LaZnNiGe2 (I-4m2), (100) surface, 6.2 Å film; vdW-DF2; calculated band gap: 0.00 eV
Rb₂N₃I(100) slab (P4/mbm, No. 127), 12.4 Å film; HISS; calculated band gap: 5.32 eV
Cd4ZnSTe4 (R3m), (11-20) surface, 8.9 Å film; DFT-r2SCAN; calculated band gap: 1.85 eV
Nb₄Co₃Ni₃Al₂ (Pm, No. 6); DFT-HSE06; calculated band gap: 0.00 eV